DFT results

formula & case & theory & remark & Q$_{Bader}$ of N (ground state) [e] & QTAIM charge of N in the presence of the core hole, including the hole's charge [e] & increase in the adsorbate's Bader electron population with the core hole (an overestimate of the charge transfer) \\
\hline
bare amorphous InGaZnO$_{4}$ substrate & N atom (bonded to H and 2 Si, and to Ga of the surface; donating an H bond to O) of intact adsorbed SiMe3(NHSiMe3), surface coverage 0.86 nm⁻² & r2SCAN on r2SCAN+rVV10 geometries & one small patch, and a learned potential made the glass; a bond of the surface opens & -1.93 & -1.58 & 0.26 \\